Simulation summary

a-InGaZnO4, 22 O atoms (those within 4 Å of the defect) at an O vacancy holding one H (charge -1; as H on metal; the missing O was bonded to 1 In, 1 Ga and 1 Zn; nearest metals Ga at 1.4 Å, In at 1.7 Å, Zn at 2.2 Å, Zn at 3.3 Å and In at 3.5 Å) by DFT-r2SCAN (remark: not checked against measurements; a learned potential made the glass; metals trap two of the electrons, and in HSE06 such forms are almost never as stable as charge +1; without the cell's charged background, about 0.2 eV higher per unit of positive charge) => mean O 1s binding energy shift in the initial-state approximation, relative to the same atoms without the defect -0.02 eV